| Crystal | Symmetry | Case | Theory | Remark | Result |
|---|---|---|---|---|---|
| CH2OH adsorbed on the Ru(0001) surface | - | - | optB88-vdW//rev-vdW-DF2 | the same calculation in rev-vdW-DF2 missed its lab check | E_form (ref. CH4(g), H2O(g), H2(g)) 0.83 eV |
| O_i in amorphous InGaZnO4 with a low mass density of 4.75 g/cm³ | - | at a site where it rests at charge 0 as a peroxide ion, with O bonded to Zn at 1.96 Å, Ga at 2.13 Å, and O bonded to Zn at 2.02 Å, In at 2.16 Å, Fermi level at the conduction band minimum, against ½O2 | DD-PBE0 | a learned potential made the glass; not checked against measurements, and a related check on crystals missed; one site in one model | formation energy in charge state 0 0.88 eV; formation energy in charge state -2 -2.22 eV |
| one added water molecule (whole or as two hydroxyls) in amorphous In-Zn oxide (In:Zn = 1:1) | - | at a site beside a void where it rests at charge 0 as two hydroxyls, with O bonded to Zn at 1.98 Å, Zn at 2.08 Å, In at 2.32 Å, and O bonded to Zn at 2.03 Å, Zn at 2.03 Å, In at 2.24 Å, Fermi level at the conduction band minimum, against water vapour | HSE06 (relaxed in HSE06) | a learned potential made the glass; not checked against measurements, and a related check on crystals missed; without dispersion; one site in one model; includes a lasting rearrangement of the glass | formation energy in charge state 0 -1.48 eV |
| CHC(O)CHC(C)O adsorbed on the Rh(211) surface | - | - | RPBE//rev-vdW-DF2 | the same calculation in rev-vdW-DF2 missed its lab check | E_form (ref. CH4(g), H2O(g), H2(g)) 8.39 eV |
| interstitial O2 in amorphous In-Zn-O (In:Zn = 5:1) | - | at a site beside a void where it rests at charge 0 as a triplet O2 molecule, with O bonded to no metal, and O bonded to no metal, Fermi level at the conduction band minimum, against O2 gas | DD-PBE0 | a learned potential made the glass; not checked against measurements, and a related check on crystals missed; without dispersion; one site in one model | formation energy in charge state 0 1.51 eV; formation energy in charge state -1 1.12 eV; formation energy in charge state -2 0.84 eV |
| CHCHO adsorbed on the Co(0001) surface | - | - | r²SCAN+rVV10//rev-vdW-DF2 | the same calculation in rev-vdW-DF2 missed its lab check | E_form (ref. CH4(g), H2O(g), H2(g)) 2.35 eV |
| interstitial O in amorphous In-Ga-Zn oxide (In:Ga:Zn = 1:1:2) | - | at a site where it rests at charge 0 as a peroxide ion, with O bonded to Ga at 1.97 Å, Ga at 2.05 Å, and O bonded to Ga at 1.92 Å, Zn at 1.95 Å, Fermi level at the conduction band minimum, against ½O2 | r²SCAN | a learned potential made the glass; not checked against measurements, and a related check on crystals missed; one site in one model; includes a lasting rearrangement of the glass | formation energy in charge state -2 -0.64 eV |
| W self-adatom on the (211) face of BCC W | - | ideal cut | RPBE | not checked against measurements | bulk-referenced formation energy 1.05 eV |
| C2 adsorbed on the Ir(111) surface | - | - | optB88-vdW//rev-vdW-DF2 | the same calculation in rev-vdW-DF2 missed its lab check | ΔE_form (ref. CH4(g) and H2(g)) 3.84 eV |
| CH3CH2CH2 adsorbed on Si-terminated HfSi(210) (axes b < c < a) | - | - | optB88-vdW//rev-vdW-DF2 | the same calculation in rev-vdW-DF2 missed its lab check | ΔE_form (ref. CH4(g) and H2(g)) 1.64 eV |
| Nb4N3 | I4/mmm | V_Nb^{0} defect | PBEsol on r²SCAN geometries | not checked against measurements | formation energy relative to bulk Nb 2.21 eV |
| CH3CHC on the N/Ti-terminated (100) surface of TiN | - | - | RPBE//rev-vdW-DF2 | the same calculation in rev-vdW-DF2 missed its lab check | ΔE_form (ref. CH4(g) and H2(g)) 4.69 eV |
| interstitial N2 molecule in amorphous In-Ga-Zn oxide (In:Ga:Zn = 1:2:1) | - | at a site beside a void where it rests at charge 0 as an N2 molecule, with N bonded to no metal, and N bonded to no metal, Fermi level at the conduction band minimum, against N2 gas | HSE06 | a learned potential made the glass; not checked against measurements; without dispersion; one site in one model | formation energy in charge state 0 1.06 eV |
| Al(C2H5)2 on the Al/Ir-terminated (110) surface of IrAl | - | - | r²SCAN+rVV10//rev-vdW-DF2 | the same calculation in rev-vdW-DF2 missed its lab check | formation energy with Al(s), CH4(g) and H2(g) as reference states 0.84 eV |
| RuTi | Pm-3m | V_Ti^{0} defect, rich limits set by the pure elements or spontaneous vacancies, ignoring other compounds | optB86b-vdW on r²SCAN geometries | not checked against measurements | E_f (Ru-rich) 1.91 eV; E_f (Ti-rich) 3.44 eV |
| CH3C(C)CH2 adsorbed on Mo(110) | - | - | rev-vdW-DF2 | this method missed its lab check | ΔE_form (ref. CH4(g) and H2(g)) 2.28 eV |
| atomic H adsorbed on Si-terminated tetragonal MoSi2(112) precovered with 7.3 H per nm² | - | 1.24 nm² cell | optB88-vdW//rev-vdW-DF2 | the same calculation in rev-vdW-DF2 missed its lab check on clean surfaces | formation energy relative to H2(g) -0.24 eV; weakening of adsorption relative to the clean surface (positive if weaker) 0.29 eV |
| Ru(PF3) on Ru/Si-terminated RuSi(110) (CsCl prototype) | - | - | rev-vdW-DF2 | this method missed its lab check | formation energy ΔEf with respect to solid ruthenium and gaseous HF, PH3 and H2 -1.21 eV |
| near-interface oxygen vacancy in a-HfO2/a-In3GaZn2O8 | - | 4.4 Å into the amorphous HfO2 from interface 1, at a site bonded to 3 Hf, Fermi level at the VBM of amorphous In3GaZn2O8, against O2 molecules | HSE06 | one site in one model; the defect moves or rebonds away from this site; not converged with the cell's size; a lower structure may be missing; not checked against measurements | defect formation energy in charge state +2 -1.95 eV |
| N on O's site in amorphous In-Ga-Zn oxide (In:Ga:Zn = 10:1:1) | - | mean over sites, Fermi level at the conduction band minimum, against ½N2 and ½O2 | HSE06 (relaxed in HSE06) | a learned potential made the glass; not checked against measurements, and a related check on crystals missed | formation energy in charge state -1 4.26 eV |
| RhI adsorbed on RhSi(011) (MnP type, b < a < c setting) with Si termination | - | - | optB88-vdW//rev-vdW-DF2 | the same calculation in rev-vdW-DF2 missed its lab check | formation energy with Rh(s), HI(g) and H2(g) as reference states -1.40 eV |
| Al(acac)(CH3) adsorbed on Al/Rh-terminated RhAl(110) | - | acac: acetylacetonate | RPBE//rev-vdW-DF2 | the same calculation in rev-vdW-DF2 missed its lab check | formation energy ΔEf with respect to solid aluminum and gaseous CH4, H2O and H2 5.17 eV |
| a Si vacancy near the interface of pseudomorphic Si0.75Ge0.25 on Si(001) | - | 2.0 Å into the Si from interface 1, at a site bonded to 4 Si, Fermi level at the VBM of Si0.75Ge0.25, against Si | r²SCAN | one site in one model; a nearby site is lower; a lower state of another sort isn't counted; not checked against measurements | defect formation energy in charge state +2 4.41 eV; defect formation energy in charge state +1 4.11 eV; defect formation energy in charge state 0 3.91 eV; defect formation energy in charge state -1 4.16 eV |
| CH3O adsorbed on Ni/Si-terminated NiSi(111) | - | - | r²SCAN+rVV10//rev-vdW-DF2 | the same calculation in rev-vdW-DF2 missed its lab check | E_form (ref. CH4(g), H2O(g), H2(g)) -0.44 eV |
| H interstitial in amorphous In-Ga-Zn-O (In:Ga:Zn = 2:1:2) | - | mean over sites, Fermi level at the conduction band minimum, against ½H2 | HSE06 | a learned potential made the glass; not checked against measurements; some of its traps are shallow in r2SCAN, and may ionise in a larger cell | formation energy in charge state -1 0.64 eV |
| Cl interstitial in amorphous In-Ga-Zn-O (In:Ga:Zn = 4:1:1) | - | at a site where it rests at charge -1 as a chloride ion, with Cl bonded to In at 2.59 Å, In at 2.72 Å, In at 2.72 Å, Fermi level at the conduction band minimum, against ½Cl2 | HSE06 | a learned potential made the glass; not checked against measurements; one site in one model | formation energy in charge state -1 -0.45 eV |
| TaCp adsorbed on Al-terminated Al3Ta(110) | - | - | r²SCAN+rVV10//rev-vdW-DF2 | the same calculation in rev-vdW-DF2 missed its lab check | formation energy with Ta(s), CH4(g) and H2(g) as reference states 5.60 eV |
| SiCl2SiCl3 adsorbed on Si-terminated C54-TiSi2(111) precovered with 8.8 Si per nm² | - | 1.36 nm² cell | RPBE//rev-vdW-DF2 | the same calculation in rev-vdW-DF2 missed its lab check on clean surfaces | E_form (ref. HCl(g), SiH4(g), H2(g)) -3.34 eV; weakening of adsorption relative to the clean surface (positive if weaker) -0.06 eV |
| CH3C adspecies on the Si termination of NbSi2(10-12) | - | - | RPBE//rev-vdW-DF2 | the same calculation in rev-vdW-DF2 missed its lab check | ΔE_form (ref. CH4(g) and H2(g)) 2.03 eV |
| CH3C(N)NCH2 adsorbed on the Cu(111) surface | - | - | RPBE//rev-vdW-DF2 | the same calculation in rev-vdW-DF2 missed its lab check | E_form (ref. CH4(g), NH3(g), H2(g)) 6.20 eV |
| Ta(NH3)I2 on N-terminated ε-TaN(10-11) | - | - | RPBE//rev-vdW-DF2 | the same calculation in rev-vdW-DF2 missed its lab check; some starts fell apart, so it may be short-lived | formation energy ΔEf with respect to solid tantalum and gaseous HI, NH3 and H2 -3.81 eV |
| near-interface oxygen vacancy in a-SiO2/a-InGaZnO4 | - | 1.2 Å into the amorphous InGaZnO4 from interface 2, at a site bonded to 3 In, Fermi level at the VBM of amorphous InGaZnO4, against O2 molecules | r²SCAN | one site in one model; not checked against measurements | defect formation energy in charge state +1 2.62 eV; defect formation energy in charge state 0 3.58 eV |